Computed values

With r2SCAN, we obtain for the (1 0 0) surface of Ni2CoSi6 (space group No. 71) (7.6 Å film) (remark: doubtful) a density of states within about 0.2 eV of the Fermi level of 0.229 states/eV per atom.